Simulation summary

Hf₃Zn₂Ga (space group No. 123) / PBEsol / intrinsic resistivity at 300 K: 32.2 uOhm cm
BaPtSnGe₂ (space group No. 107) / r2SCAN / intrinsic resistivity at 300 K: 18.0 uOhm cm